Task: estimate the transition-state theory on r2SCAN+rVV10 result for the reaction Si-CH3 + H2 → Si-H + CH4 of one molecule with one Si-CH3 bond in methyl-terminated OSG (SiCOH) with Me/Si = 1.0 (Si₂₂C₂₂O₃₃H₆₆ cell) (single typical site: bond length 1.84 Å, Si under attack with 3 O and 1 C neighbors, departing C with 3 H and 1 Si neighbors and angles to the bond of 110°, 111° and 113°) (remark: not checked against measurements; the glass is a bond-switching model; other bonds change too; may be several orders of magnitude too high; no tunnelling or back reaction).
Answer: decadic logarithm of the rate coefficient in s⁻¹ for a molecule in the site neighbouring the bond at 25 °C -40.6 and log₁₀ k_eff (effective rate per bond in s⁻¹, equilibrium with 1 bar gas, 25 °C) -46.2